According to B3LYP-D4/C-PCM with 12 explicit outer waters, aqueous [V(H2O)6]³⁺ (octahedral, triplet) has a mean vanadium–oxygen distance for inner-sphere water ligands of 2.020 Å, an average number of solute–outer water hydrogen bonds with the solute as donor of 12 and an average hydrogen-bond number ⟨N$_{HB}$⟩ (donor: outer waters, acceptor: solute) of 0.0.